Simulation summary

cubic La₆Bi₂ON (space group Fm3̄m) by r2SCAN+rVV10 -> ε′(633 nm) -0.41, imaginary relative permittivity (2nk) at 633 nm 7.4
monoclinic TiTaO₄ (space group Pc) by r2SCAN+U -> shear modulus μ 80.9 GPa, Young modulus 215 GPa, lateral contraction ratio ν 0.33, crystallographic density Dx 7.18 g/cm³, bulk modulus B 205 GPa, elastic anisotropy (universal index) 0.44
rhombohedral ZnB₉N (space group R3̄m) by r2SCAN -> pressure derivative of the band gap 6.8 meV/GPa, calculated derivative of the band gap with respect to ln V -1.48 eV, calculated hydrostatic deformation potential of the lowest direct gap (dE/d ln V) -3.45 eV, bulk modulus B 217 GPa
monoclinic AgTe₄Se₇ (space group Cm) by r2SCAN+rVV10 -> nearest-neighbour bond length d(Ag–Se) 2.61 Å, nearest-neighbour bond length d(Te–Se) 2.72 Å
cubic V₃AuC (space group Pm3̄m) by r2SCAN -> ωp 1.61 eV, root-mean-square Fermi velocity 2.04 ×10⁵ m/s, interconnect figure of merit ρλ 41.6 ×10⁻¹⁶ Ω m²
monoclinic Co(H₂PO₄)₂·2H₂O (space group P2₁/c) by r2SCAN+U+rVV10 -> elastic tensor component C44 34.8 GPa, elastic tensor component C55 26.3 GPa, elastic tensor component C66 27.0 GPa, elastic tensor component C15 -12.7 GPa, elastic tensor component C25 -6.4 GPa, elastic tensor component C35 -19.5 GPa
tetragonal FeCoIr₂ (space group P4/mmm) by r2SCAN -> volume-specific absorption cross-section σ_abs/V of a small sphere in H₂O (400–700 nm) 8.0 μm²/μm³, volume-specific absorption cross-section σ_abs/V of a small sphere in H₂O (700–1350 nm) 2.4 μm²/μm³
tetragonal Zr₂AgGa₂ (space group P4/mbm) by r2SCAN -> zirconium 4d occupation number per atom 3.1, occupied Zr 4d band centre relative to EF -1.88 eV, silver 4d occupation number per atom 9.6, occupied Ag 4d band centre relative to EF -5.35 eV, gallium 4s occupation number per atom 1.1, occupied Ga 4s band centre relative to EF -6.98 eV
Ba6Bi2AsP (space group P21/c) by r2SCAN+rVV10 -> calculated direct gap Eg,dir with spin-orbit coupling included 0.86 eV
La2Ni2Ag (space group P4/mbm) by r2SCAN -> smallest nickel–nickel separation d_min 2.46 Å, nearest-neighbour bond length d(La–Ni) 2.90 Å, nearest-neighbour bond length d(Ni–Ag) 3.03 Å
monoclinic KLiGeCl₄ (space group P2₁/m) by HSE06 -> calculated band-gap energy 4.21 eV
hexagonal BaLaPt₈B₂ (space group P6/mmm) by r2SCAN -> product of resistivity and electron mean free path along the least favourable axis 43.4 ×10⁻¹⁶ Ω m²
triclinic C₂₁H₁₄IN (space group P1̄) by r2SCAN+rVV10 -> nearest-neighbour bond length d(C–H) 1.08 Å, nearest-neighbour bond length d(C–N) 1.16 Å, smallest carbon–carbon separation d_min 1.37 Å, nearest-neighbour bond length d(C–I) 2.09 Å
orthorhombic TlDy₂CuS₄ (space group Cmcm) by r2SCAN (remark: 4f levels left out) -> E_hull 0.0 meV per atom, crystallographic density Dx 6.54 g/cm³, formation energy with SOC -1.672 eV atom⁻¹
orthorhombic Y₃CmV₄O₁₆ (space group C222) by r2SCAN -> E_hull 2 meV per atom, cohesive energy 6.61 eV atom⁻¹, crystallographic density Dx 4.98 g/cm³, total magnetic moment 7 μB per formula unit, formation energy with SOC -3.258 eV atom⁻¹
orthorhombic Ba₂AgGa₃ (space group Fmmm) by r2SCAN -> ε″ (interband, 3 eV) 7.9, ε″ (interband, 5 eV) 5.7
Ba2WN3 (space group P-1) by r2SCAN -> bulk-to-shear modulus ratio 2.47, longitudinal speed of sound 4.15 km/s, speed of sound (transverse waves) 2.13 km/s, average sound velocity 2.38 km/s, ΘD 263 K, amorphous limit of the lattice thermal conductivity 0.64 W m⁻¹ K⁻¹
orthorhombic Zr₃IrC (space group Cmcm) by r2SCAN -> nearest-neighbour bond length d(Zr–C) 2.32 Å, nearest-neighbour bond length d(Zr–Ir) 2.74 Å
tetragonal Cu₂InAlS₄ (space group I4̄) by GW (G₀W₀@r2SCAN) -> renormalisation factor Z at the valence-band maximum 0.71, quasi-particle pole strength at the conduction band bottom 0.79
orthorhombic Cs₂MgSe₂ (space group Ibam) by r2SCAN+rVV10 -> formation enthalpy -1.50 eV atom⁻¹
Mg3PtIn (space group Pmmn) by r2SCAN -> unscreened free-carrier plasma energy ħω_p 6.39 eV, smallest principal value of unscreened ħω_p 6.01 eV, energy of the lowest-lying plasmon 11.69 eV, localised surface plasmon Q factor (−ε1/ε2) for 633 nm light 0.95, absorptance averaged over the solar spectrum in the opaque limit 26 %, light transmittance τv of a 10 nm layer 28 %
Ti₃ZnC₂ MAX phase by r2SCAN -> formation enthalpy -0.77 eV atom⁻¹
Ag2PdGeSe4 (space group I-4) by r2SCAN+rVV10 (remark: elastically unstable) -> elastic tensor component C11 51.6 GPa, elastic tensor component C12 77.9 GPa, elastic tensor component C13 54.6 GPa, elastic tensor component C33 72.2 GPa, elastic tensor component C44 6.8 GPa, elastic tensor component C66 8.7 GPa
tetragonal La₅Sc₄ (space group I4/mmm) by r2SCAN -> average Bader charge of La -0.02 e, average Bader charge of Sc 0.11 e